Simulation summary

Task: estimate the DD-PBE0 result for interstitial O in amorphous InGaZnO4 of low density (5.53 g/cm³) (at a site where it rests at charge 0 as a peroxide ion, with O bonded to In at 2.29 Å, In at 2.29 Å, and O bonded to In at 2.12 Å, In at 2.22 Å, In at 2.31 Å, Fermi level at the conduction band minimum, against ½O2) (remark: a learned potential made the glass; not checked against measurements, and a related check on crystals missed; one site in one model).
Answer: charged-state formation energy (q = 0) 1.26 eV and charged-state formation energy (q = -2) -2.12 eV

Task: estimate the r²SCAN+rVV10 result for a surface Zn atom (bonded to 3 O, and to C of the adsorbate; 1.0 Å below the adsorbate-free surface's top heavy atom) beside reacted InMe3 (split into C2H6In (on O) and CH3 (on Zn)) on (0001)-oriented wurtzite-phase ZnO, surface-hydroxylated to 5.6 bridging OH groups/nm² (surface coverage 0.92 nm⁻²) (remark: the slab has an unscreened polarization field; other products may be lower).
Answer: d_min(Zn–O) 1.97 angstrom, max. Zn-O bond distance 2.14 angstrom and surface–adsorbate Zn–C bond length 1.98 angstrom